First-principles data

Calculations on ZrGe2 (space group Cmcm) with r2SCAN yield an electron–phonon coupling constant λ of 0.30, a partial λ of the lowest three phonon branches relative to λ_tot of 16 %, a critical temperature for superconductivity of 0.00 K, an anisotropic superconducting transition temperature of 0.00 K, an electronic specific heat coefficient γ including electron-phonon enhancement of 2.3 mJ/(K² mol of formula units) and a D(EF) including both spins of 0.25 per eV per atom. As measured, it has a superconducting temperature of 0.3 K (oC12 (ZrSi2)). Calculations on Ti4GeC3 (space group P63/mmc) with r2SCAN yield an electron–phonon coupling constant λ of 0.30, a partial λ of the lowest three phonon branches relative to λ_tot of 14 %, a critical temperature for superconductivity of 0.00 K, an anisotropic superconducting transition temperature of 0.00 K, an electronic specific heat coefficient γ including electron-phonon enhancement of 7.7 mJ/(K² mol of formula units) and a D(EF) including both spins of 0.32 per eV per atom. Calculations on TaTi3N4 (space group Pm-3m) with PBEsol+SOC yield an electron–phonon coupling constant λ of 0.96, a partial λ of the lowest three phonon branches relative to λ_tot of 19 %, a critical temperature for superconductivity of 17 K, an anisotropic superconducting transition temperature of 18 K, a Tc^McMillan of 18 K and a Tc^AD of 19 K. Calculations on 1T-SiTe2 (space group P-3m1) with PBEsol+SOC yield an electron–phonon coupling constant λ of 0.78, a partial λ of the lowest three phonon branches relative to λ_tot of 62 %, a critical temperature for superconductivity of 3.1 K, an anisotropic superconducting transition temperature of 3.2 K, a Tc^McMillan of 3.5 K and a Tc^AD of 3.7 K.